compound; system; theory; remark; Bader charge on In [e]; combined Bader charge of the ligands [e]; outward shift of the In atom [Å]; shortest In-surface bond distance, d_min [Å]; remaining surface coordination of the In atom, ligands excluded
bare bixbyite In2O3(111) surface; top In atom (originally bonded to 5 O) carrying 3 OCH3 (the surface has 3 H on its O atoms), 1.78 nm² cell; r²SCAN+rVV10; a state may be metastable; 1.94; -2.01; 0.14; 2.14; 3